Computed values

Compound & Case & Method & Remark & NQCC C_Q for ¹⁷O [MHz] \\
\hline
amorphous indium-gallium oxide (1:5 In:Ga) & O atom (bonded to 2 In and 1 Ga; 2.77 Å from the defect) at an O vacancy holding two H (charge 0; as two H on metals; the missing O was bonded to 3 Ga; nearest metals Ga at 2.0 Å, Ga at 2.1 Å, Ga at 2.5 Å, Ga at 3.4 Å and In at 3.5 Å) & HSE06 on r2SCAN geometries & such values missed their lab check; a learned potential made the glass; the sign means little, as η is near 1 & 5.14 \\